Computed values

PBEsol+SOC gives TaAgCu2 in Fm-3m (remark: doubtful: it includes the strain energy of another functional's geometry) an enthalpy of formation of 0.2 eV/atom. SG4 gives hexagonal WSi2 in P6222 an enthalpy of formation of -0.5 eV/atom. In the lab, WSi2 (I4/mmm) shows a formation enthalpy of -91.8 kJ/mol. r2SCAN+D4 predicts that cubic lanthanum nitride LaN in I-43m has an enthalpy of formation of -1.3 eV/atom. In experiments on LaN (Fm-3m), the formation enthalpy is -71 kcal/mol (298 K). PBEsol predicts that orthorhombic strontium scandium silver telluride SrScAgTe3 in Cmcm has an enthalpy of formation of -1.1 eV/atom. r2SCAN predicts that trigonal TiW3C2Si2 in P3m1 has an enthalpy of formation of -0.2 eV/atom. PET-OMAD-S+D3(BJ) (machine-learned potential) gives tetragonal ordered CdS0.25Se0.25Te0.5 in P-42m an enthalpy of formation of -0.4 eV/atom. PBEsol predicts that orthorhombic Ni-Pt-Cu compound NiPt2Cu in Pmmm has an enthalpy of formation of -0.1 eV/atom. r2SCAN gives ZrZnSn in P63/mmc an enthalpy of formation of -0.3 eV/atom.